Computed values

crystal  space group  system  functional  remark  result
transition structure for formation of TiClF3 and SiF(CH3)3 via gas-phase ligand exchange of TiF4 with SiCl(CH3)3  -  singlet path  ωB97X-D3(BJ)  -  Ti-F distance (breaking bond) 1.97 Å; Ti-F Mayer bond order (breaking bond) 0.43; Si-Cl distance (breaking bond) 2.49 Å; Si-Cl Mayer bond order (breaking bond) 0.46; Ti-Cl distance (forming bond) 2.36 Å; Ti-Cl Mayer bond order (forming bond) 0.70
4H-SiC  P63mc  Sc on Si's site next to a vacancy of C, in its lowest form at each charge  r²SCAN  not checked against measurements  relaxation volume (charge 0) 5.0 Å³; slope of the formation energy with tensile biaxial strain in the (001) plane (charge 0) -93 meV/%; slope of the formation energy with tensile strain under uniaxial stress along [100] (charge 0, minimum over orientations) -67 meV/%; slope of the formation energy with tensile strain under uniaxial stress along [100] (charge 0, maximum over orientations) 23 meV/%
Si2N2O  -  recoiling O atom, sinoite structure, axes c < b < a, bonded to 2 Si, 200-atom cell at 0 K, kicked about 3° off [100], 18° from pointing at a bonded neighbour, on a line that passes 0.5 Å from the Si atom 1.6 Å ahead, one trajectory after a recoil of 35.7 eV  r2SCAN molecular dynamics  -  distance of the struck atom from its site (at 27.63 fs) 2.15 Å; distance of the struck atom from its site (at 42.29 fs) 3.05 Å; distance of the struck atom from its site (at 62.03 fs) 3.43 Å; distance of the struck atom from its site (at 93.98 fs) 3.98 Å; distance of the struck atom from its site (at 139.11 fs) 3.42 Å; distance of the struck atom from its site (at 208.19 fs) 2.80 Å
interstitial O near the interface of SiO2 with Al0.25Ga0.75N of either polarity  -  0.4 Å into the amorphous SiO2 from interface 2, the N face, (000-1), of Al0.25Ga0.75N against SiO2, bonded to 1 N + 1 Si at charge +1, bonded to 1 Al + 1 Ga + 1 Si at charge -2  HSE06  one site in one model; a metastable level; this method missed its lab check  transition level above valence band of Al0.25Ga0.75N (0/-1) 3.60 eV; transition level below conduction band of Al0.25Ga0.75N (0/-1) 0.12 eV; transition level above valence band of amorphous SiO2 (0/-1) 4.47 eV; transition level below conduction band of amorphous SiO2 (0/-1) 3.01 eV
single Al adatom on hydroxylated monoclinic HfO2(-111), with 2.3 terminal OH and 2.3 bridging OH per nm²  -  unreacted with the surface  HSE06+D3(BJ)//r2SCAN+rVV10  the same calculation in r2SCAN+rVV10 missed its lab check  binding energy against the free atom (positive if bound) 2.39 eV
Si on Ga's site with added H near the interface of Si3N4 on the polar faces of GaN  -  5.9 Å into the GaN from interface 1, the Ga face, (0001), of GaN against Si3N4  HSE06  one site in one model; the passivant doesn't stay bonded at the defect; this method missed its lab check  transition level above valence band of GaN (+2/0) 2.43 eV
boron monoarsenide  F-43m  in biaxial tension in (110), equal strains in the plane, free along its normal  RPBE  -  mean in-plane true stress (at 0.8% biaxial strain) 2.54 GPa; mean in-plane true stress (at 2% biaxial strain) 6.05 GPa; mean in-plane true stress (at 4% biaxial strain) 11.1 GPa; mean in-plane true stress (at 6% biaxial strain) 15.2 GPa; mean in-plane true stress (at 8% biaxial strain) 18.4 GPa; mean in-plane true stress (at 10% biaxial strain) 20.8 GPa
the third transition state in the aqueous cleavage of the Ti-O bond of Ti(OH)2F-OTi(OH)3 (a cluster model of TiO2) by H2O2 (keeping its O-O bond)  -  3 further explicit waters, etchant at 1 mol/L, a path on which the metal first binds the new group; at this point: H transfer  ωB97M-V/SMD//B3LYP-D4  -  Ti-O Wiberg bond order (bond to the leaving group) 0.70; intrinsic atomic orbital charge on the central Ti 1.51 e; intrinsic atomic orbital charge on the leaving O -0.80 e